## Hf<sub>3</sub>V<sub>8</sub>W (space group No. 156)
DFT-r2SCAN results
free-carrier plasma energy without interband screening: 2.42 eV
minimum unscreened plasma energy over polarizations: 2.19 eV
ħω of the lowest plasmon: 19.78 eV
quasi-static Q<sub>LSPR</sub> (−ε<sub>1</sub>/ε<sub>2</sub>) at 633 nm: 0.06
absorptance averaged over the solar spectrum in the opaque limit: 36 %
fraction of daylight transmitted by a 10-nm-thick film: 13 %

## Y8As3PTe4 (space group R-3m)
r2SCAN+rVV10 results
free-carrier plasma energy without interband screening: 3.88 eV
minimum unscreened plasma energy over polarizations: 2.93 eV
ħω of the lowest plasmon: 16.23 eV
absorptance averaged over the solar spectrum in the opaque limit: 61 %
fraction of daylight transmitted by a 10-nm-thick film: 58 %
spectral width of the indefinite-permittivity range: 0.42 eV

## Ba2RhAuZn6 (space group Fm-3m)
DFT-r2SCAN results
free-carrier plasma energy without interband screening: 2.62 eV
ħω of the lowest plasmon: 10.55 eV
absorptance averaged over the solar spectrum in the opaque limit: 55 %
fraction of daylight transmitted by a 10-nm-thick film: 25 %
mean ε2 over 800–2500 nm (interband only, no Drude term): 13

## Sr3InTi2O9 (space group P-3m1)
DFT-r2SCAN results
free-carrier plasma energy without interband screening: 1.55 eV
minimum unscreened plasma energy over polarizations: 1.39 eV
ħω of the lowest plasmon: 1.00 eV
transparency window width above the plasmon energy: 2.76 eV
absorptance averaged over the solar spectrum in the opaque limit: 84 %
fraction of daylight transmitted by a 10-nm-thick film: 97 %

## Ag<sub>4</sub>As (space group No. 87)
DFT-r2SCAN results
free-carrier plasma energy without interband screening: 4.88 eV
minimum unscreened plasma energy over polarizations: 4.21 eV
quasi-static Q<sub>LSPR</sub> (−ε<sub>1</sub>/ε<sub>2</sub>) at 633 nm: 0.27
absorptance averaged over the solar spectrum in the opaque limit: 38 %
fraction of daylight transmitted by a 10-nm-thick film: 23 %
spectral width of the indefinite-permittivity range: 0.00 eV

## Ca<sub>8</sub>Mg (space group No. 139)
DFT-r2SCAN results
free-carrier plasma energy without interband screening: 3.66 eV
minimum unscreened plasma energy over polarizations: 3.45 eV
ħω of the lowest plasmon: 4.39 eV
transparency window width above the plasmon energy: 0.00 eV
quasi-static Q<sub>LSPR</sub> (−ε<sub>1</sub>/ε<sub>2</sub>) at 633 nm: 2.2
absorptance averaged over the solar spectrum in the opaque limit: 23 %

## La<sub>2</sub>ScRh<sub>4</sub>P<sub>3</sub> (space group No. 115)
DFT-r2SCAN results
free-carrier plasma energy without interband screening: 2.12 eV
minimum unscreened plasma energy over polarizations: 1.66 eV
ħω of the lowest plasmon: 15.44 eV
absorptance averaged over the solar spectrum in the opaque limit: 52 %
fraction of daylight transmitted by a 10-nm-thick film: 28 %
spectral width of the indefinite-permittivity range: 0.00 eV

## Ca<sub>6</sub>Ni<sub>2</sub>Cu (space group No. 71)
DFT-r2SCAN results
free-carrier plasma energy without interband screening: 2.50 eV
ħω of the lowest plasmon: 9.76 eV
quasi-static Q<sub>LSPR</sub> (−ε<sub>1</sub>/ε<sub>2</sub>) at 633 nm: 0.71
absorptance averaged over the solar spectrum in the opaque limit: 36 %
fraction of daylight transmitted by a 10-nm-thick film: 42 %
spectral width of the indefinite-permittivity range: 0.00 eV

## Ti<sub>3</sub>IrGa<sub>2</sub> (space group No. 15)
DFT-r2SCAN results
free-carrier plasma energy without interband screening: 2.24 eV
minimum unscreened plasma energy over polarizations: 2.13 eV
ħω of the lowest plasmon: 16.20 eV
absorptance averaged over the solar spectrum in the opaque limit: 43 %
fraction of daylight transmitted by a 10-nm-thick film: 19 %
spectral width of the indefinite-permittivity range: 0.00 eV

## Ca<sub>3</sub>Au<sub>2</sub>In (space group No. 123)
DFT-r2SCAN results
free-carrier plasma energy without interband screening: 5.75 eV
minimum unscreened plasma energy over polarizations: 4.65 eV
ħω of the lowest plasmon: 10.86 eV
quasi-static Q<sub>LSPR</sub> (−ε<sub>1</sub>/ε<sub>2</sub>) at 633 nm: 1.3
absorptance averaged over the solar spectrum in the opaque limit: 29 %
fraction of daylight transmitted by a 10-nm-thick film: 53 %

## SrPtSn (space group No. 62)
DFT-r2SCAN results
free-carrier plasma energy without interband screening: 3.47 eV
minimum unscreened plasma energy over polarizations: 2.85 eV
ħω of the lowest plasmon: 12.36 eV
quasi-static Q<sub>LSPR</sub> (−ε<sub>1</sub>/ε<sub>2</sub>) at 633 nm: 0.26
absorptance averaged over the solar spectrum in the opaque limit: 45 %
fraction of daylight transmitted by a 10-nm-thick film: 42 %

## HfNbSi (space group I4/mmm)
DFT-r2SCAN results
free-carrier plasma energy without interband screening: 4.57 eV
minimum unscreened plasma energy over polarizations: 3.88 eV
ħω of the lowest plasmon: 18.45 eV
absorptance averaged over the solar spectrum in the opaque limit: 42 %
fraction of daylight transmitted by a 10-nm-thick film: 19 %
spectral width of the indefinite-permittivity range: 0.00 eV

## Mg<sub>4</sub>IrCu<sub>2</sub> (space group No. 166)
DFT-r2SCAN results
free-carrier plasma energy without interband screening: 5.52 eV
minimum unscreened plasma energy over polarizations: 4.89 eV
ħω of the lowest plasmon: 12.18 eV
quasi-static Q<sub>LSPR</sub> (−ε<sub>1</sub>/ε<sub>2</sub>) at 633 nm: 0.18
absorptance averaged over the solar spectrum in the opaque limit: 33 %
fraction of daylight transmitted by a 10-nm-thick film: 21 %

## LaFeB (space group No. 129)
r2SCAN+rVV10 results
free-carrier plasma energy without interband screening: 2.12 eV
minimum unscreened plasma energy over polarizations: 0.64 eV
ħω of the lowest plasmon: 11.16 eV
quasi-static Q<sub>LSPR</sub> (−ε<sub>1</sub>/ε<sub>2</sub>) at 633 nm: 0.16
absorptance averaged over the solar spectrum in the opaque limit: 45 %
fraction of daylight transmitted by a 10-nm-thick film: 29 %

## CaScGa<sub>2</sub>Al<sub>2</sub> (space group No. 164)
DFT-r2SCAN results
free-carrier plasma energy without interband screening: 4.21 eV
minimum unscreened plasma energy over polarizations: 4.15 eV
ħω of the lowest plasmon: 13.95 eV
quasi-static Q<sub>LSPR</sub> (−ε<sub>1</sub>/ε<sub>2</sub>) at 633 nm: 0.03
absorptance averaged over the solar spectrum in the opaque limit: 41 %
fraction of daylight transmitted by a 10-nm-thick film: 26 %

## NbW<sub>6</sub>Mo (space group No. 65)
DFT-r2SCAN results
free-carrier plasma energy without interband screening: 7.24 eV
ħω of the lowest plasmon: 15.47 eV
quasi-static Q<sub>LSPR</sub> (−ε<sub>1</sub>/ε<sub>2</sub>) at 633 nm: 0.03
absorptance averaged over the solar spectrum in the opaque limit: 37 %
fraction of daylight transmitted by a 10-nm-thick film: 18 %
spectral width of the indefinite-permittivity range: 0.00 eV